| Crystal | Symmetry | System | Functional | Result |
|---|---|---|---|---|
| CeCuAsH | P-3m1 | - | r2SCAN | DOS at the Fermi level 0.13 per eV per atom |
| barium lanthanum manganese oxide BaLa4Mn5O15 | C2/m | - | r²SCAN+U | worst-axis ρ0λ 43.7 ×10⁻¹⁶ Ω m²; spin polarisation of the current 100 % |
| La4AgC | C2/c | - | r2SCAN | Vzz at the Ag nucleus -5.87 ×10²¹ V/m²; Ag-site field-gradient asymmetry parameter 0.39; Vzz at the C nucleus -0.79 ×10²¹ V/m²; C-site field-gradient asymmetry parameter 0.02 |
| cesium iron chloride Cs3Fe2Cl8 | C2/m | - | r²SCAN+U+rVV10 | atomic volume 32.0 Å3/atom |
| Ca5Zn4 | C2/m | - | r2SCAN | unscreened Drude plasma energy 3.91 eV; minimum unscreened plasma energy over polarizations 2.40 eV; lowest plasmon energy 10.53 eV; localised surface plasmon Q factor (−ε1/ε2) for 633 nm light 2.0; fraction of incident sunlight absorbed by an opaque specimen 24 %; luminous transmittance T_lum for a 10 nm thin film 51 % |
| V2Mo | C2/m | - | r2SCAN | average Bader charge of V 0.33 e; average Bader charge of Mo -0.65 e |
| BaZnAlF7 | P21/c | - | r2SCAN | E_form -3.63 eV atom⁻¹ |
| IBr (iodine monobromide) | Cmcm | - | r²SCAN+rVV10 | VB1–VB2 splitting 0.00 eV |
| Li2InSbBr6 | R-3 | recoil-free γ-ray resonance absorption by antimony-121 | r²SCAN+rVV10 | δ(Sb) relative to InSb -9.73 mm/s; quadrupolar coupling constant at the Sb nucleus -0.58 mm/s; Vzz at the Sb nucleus 1.32 ×10²¹ V/m²; Sb-site field-gradient asymmetry parameter 0.00 |
| RbCoMoCl6 | C2 | - | r²SCAN+U+rVV10 | E_form -1.44 eV atom⁻¹ |
| cesium nickel palladium sulfide Cs2Ni2PdS4 | Fmmm | - | r²SCAN+rVV10 | E_form -0.90 eV atom⁻¹ |
| calcium zinc antimonide CaZn2Sb2 | P-3m1 | - | r²SCAN+rVV10 | VB1–VB2 splitting 0.00 eV |
| Zr2Mn3Ni intermetallic | R-3m | - | r2SCAN | Vzz at the Zr nucleus -3.28 ×10²¹ V/m²; Zr-site field-gradient asymmetry parameter 0.00; modulus of the zirconium nuclear quadrupole coupling e²Qq/h 14.0 MHz; highest Zr NQR frequency 4.19 MHz; Vzz at the Mn nucleus -3.23 ×10²¹ V/m²; Mn-site field-gradient asymmetry parameter 0.02 |
| double half-Heusler Ti2FeNiSb2 | - | - | r2SCAN | VB1–VB2 splitting 0.00 eV |
| TiNb3Ga4 intermetallic | Pmn21 | - | r2SCAN | volume-specific absorption cross-section σ_abs/V of a small sphere in H₂O (400–700 nm) 12 μm²/μm³; volume-specific absorption cross-section σ_abs/V of a small sphere in H₂O (700–1350 nm) 4.6 μm²/μm³ |
| Sr2MgCu3Ga4 intermetallic | P-4m2 | - | r2SCAN | energy width ΔE of the hyperbolic window 0.00 eV; average imaginary part of the interband relative permittivity (800–2500 nm) 32 |